Task: estimate the transition-state theory on rev-vdW-DF2//r2SCAN+rVV10 result for Mo(CO)6 adsorbed on a full inhibitor layer of ethanethiol (bound by EtSH → C2H5S* + ½ H2; 6.1 per nm²), less one molecule per cell, on bare W(110) (1.48 nm² cell, gas at 10 Pa) (remark: not checked against measurements; with estimated vibrations).
Answer: log10(equilibrium coverage) of the molecularly adsorbed species at 250 °C, as a fraction of sites and with reactions neglected -11.3

Q: What does transition-state theory on optB88-vdW//r2SCAN+rVV10 give for MoCl5 adsorbed on a full inhibitor layer of aniline (bound by aniline → C6H6N* + H*; 1.4 per nm²), less one molecule per cell, on amorphous SiO₂ after drying, with exposed, strained Si and a free OH coverage of 1.4 per nm² (lateral cell area 1.45 nm², under 10 Pa of gas) (remark: not checked against measurements; one patch of a glass that a learned potential made; the slab has a lower form; with estimated vibrations)?
A: The log10(equilibrium coverage) of the molecularly adsorbed species at 400 °C, as a fraction of sites and with reactions neglected is -6.8.

Q: What does transition-state theory on optB88-vdW//r2SCAN+rVV10 give for RuO4 adsorbed on a full inhibitor layer of 1,3-dimethylimidazol-2-ylidene (bound by IMe → C5H7N2* + ½ H2; 3.4 per nm²), less one molecule per cell, on clean TiN(100) surface (lateral cell area 1.78 nm², under 10 Pa of gas) (remark: not checked against measurements; its electronic state is in doubt; with estimated vibrations)?
A: The log10(equilibrium coverage) of the molecularly adsorbed species at 250 °C, as a fraction of sites and with reactions neglected is 0.0.

Q: What does transition-state theory on rev-vdW-DF2//r2SCAN+rVV10 give for MoCl5 adsorbed on a full inhibitor layer of CF3COOH (bound by CF3COOH → C2OF3* + O* + ½ H2; 3.9 per nm²) on bare Mo(110) slab (lateral cell area 1.54 nm², under 10 Pa of gas) (remark: not checked against measurements; with estimated vibrations)?
A: The log10(equilibrium coverage) of the molecularly adsorbed species at 400 °C, as a fraction of sites and with reactions neglected is -9.7.

Task: estimate the transition-state theory on optB88-vdW//r2SCAN+rVV10 result for MoO2Cl2 adsorbed on a full inhibitor layer of butylamine (bound by BuNH2 → C4H11N*; 1.7 per nm²) on non-crystalline Si₃N₄ with 4.3 surface NH₂ and 4.3 surface NH per square nanometer (lateral cell area 1.16 nm², under 10 Pa of gas) (remark: not checked against measurements; one patch of a glass that a learned potential made; the slab has a lower form; with estimated vibrations).
Answer: log10(equilibrium coverage) of the molecularly adsorbed species at 400 °C, as a fraction of sites and with reactions neglected -0.1

Q: What does transition-state theory on rev-vdW-DF2//r2SCAN+rVV10 give for HfCl4 adsorbed on a full inhibitor layer of benzaldehyde (bound by benzaldehyde → C7H5O* + ½ H2; 2.5 per nm²) on bare Ru(0001) slab (lateral cell area 1.57 nm², under 10 Pa of gas) (remark: not checked against measurements; the inhibitors move aside, over an unknown barrier; with estimated vibrations)?
A: The log10(equilibrium coverage) of the molecularly adsorbed species at 250 °C, as a fraction of sites and with reactions neglected is -4.2.

Q: What does transition-state theory on rev-vdW-DF2//r2SCAN+rVV10 give for Mo(CO)6 adsorbed on a full inhibitor layer of aniline (bound by aniline + OH* → C6H6N* + H2O; 4.5 per nm²) on amorphous Al₂O₃ with 7.2 OH/nm² (lateral cell area 1.11 nm², under 10 Pa of gas) (remark: not checked against measurements; one patch of a glass that a learned potential made; the slab has a lower form; with estimated vibrations)?
A: The log10(equilibrium coverage) of the molecularly adsorbed species at 250 °C, as a fraction of sites and with reactions neglected is -10.6.